Simulation summary

We ran r²SCAN+rVV10 on hexagonal Sr(10-11) on orthorhombic FeSe2(101) (remark: this method failed a lab check: work of separation) and found that its work of separation W_sep is 3.62 J m-2.

When P63/mmc Ti2AlC(0001) on P31c Si3N4(10-10) is calculated with r²SCAN+rVV10 (remark: this method failed a lab check: work of separation), the work of separation W_sep is 4.75 J m-2.

We ran r²SCAN+rVV10 on Os(0001) on a C-terminated WC(0001) substrate and found that its work of separation W_sep is 6.42 J m-2, its W_ad (capped at 2γ_metal) is 6.42 J m-2, its equilibrium wetting angle θ_eq is 40 degrees and its interface distance d_int is 1.46 angstrom.

When hexagonal HfB2(0001) on 6H SiC(0001)B is calculated with r²SCAN+rVV10 (remark: this method failed a lab check: work of separation), the work of separation W_sep is 6.16 J m-2.

We ran r²SCAN+rVV10 on Fm-3m Au(111) on Fd-3m ScNi2(111) and found that its work of separation W_sep is 3.37 J m-2, its shortest film–substrate distance is 2.67 angstrom and its work function difference (film minus the substrate) is 0.65 eV.

When α-SrTa2O6(100) on perovskite YScO3(001) is calculated with r²SCAN+rVV10, the work of separation W_sep is 2.67 J m-2, the shortest film–substrate distance is 2.05 angstrom and the interfacial dipole energy is 0.63 eV.

We ran r²SCAN+rVV10 on 413 MAX phase AlTi4N3(0001) on hexagonal Hf(10-10) and found that its work of separation W_sep is 4.09 J m-2, its shortest film–substrate distance is 2.68 angstrom and its work function difference (film minus the substrate) is 0.89 eV.

When P4/nmm Bi2OS2(001) on P63/mmc CuScO2(11-20) is calculated with r²SCAN+rVV10, the work of separation W_sep is 0.83 J m-2, the shortest film–substrate distance is 2.67 angstrom and the interfacial dipole energy is 0.49 eV.

When X1-La2SiO5(010) on cubic InSb(110) is calculated with r²SCAN+rVV10, the work of separation W_sep is 0.74 J m-2, the shortest film–substrate distance is 2.19 angstrom and the interfacial dipole energy is -1.33 eV.

We ran r²SCAN+rVV10 on Pm-3m HfRu(100) on I4/mcm Ir3Si(001) and found that its work of separation W_sep is 5.75 J m-2, its shortest film–substrate distance is 2.66 angstrom and its work function difference (film minus the substrate) is -1.14 eV.

We ran r²SCAN+rVV10 on L10 MnPt(110) on trigonal SiTe2(10-10) and found that its work of separation W_sep is 1.81 J m-2, its shortest film–substrate distance is 2.39 angstrom and its work function difference (film minus the substrate) is -0.17 eV.

We ran r²SCAN+rVV10 on Nb(110) on a PtCoO2(11−20) substrate (remark: this method failed its lab check) and found that its work of separation W_sep is 4.28 J m-2, its W_ad (capped at 2γ_metal) is 4.28 J m-2 and its equilibrium wetting angle θ_eq is 43 degrees.

We ran r²SCAN+rVV10 on Pnma SrSnO3(010) on P4mm BaTiO3(100) and found that its work of separation W_sep is 3.00 J m-2, its shortest film–substrate distance is 1.93 angstrom and its interfacial dipole energy is -2.69 eV.

When c-BN(110) on rhombohedral MgPdF6(01-12) is calculated with r²SCAN+rVV10, the work of separation W_sep is 0.84 J m-2, the shortest film–substrate distance is 1.43 angstrom and the interfacial dipole energy is -0.46 eV.

When RuAl(110) on a BaO-terminated BaZrO3(001) substrate is calculated with r²SCAN+rVV10 (remark: this method failed a lab check: a work of adhesion's change between two substrates), the work of separation W_sep is 0.99 J m-2, the W_ad (capped at 2γ_metal) is 0.99 J m-2 and the equilibrium wetting angle θ_eq is 129 degrees.

We ran r²SCAN+rVV10 on Nb(110) on a Ti2N(110) substrate and found that its work of separation W_sep is 3.70 J m-2, its W_ad (capped at 2γ_metal) is 3.70 J m-2, its equilibrium wetting angle θ_eq is 60 degrees and its interface distance d_int is 1.65 angstrom.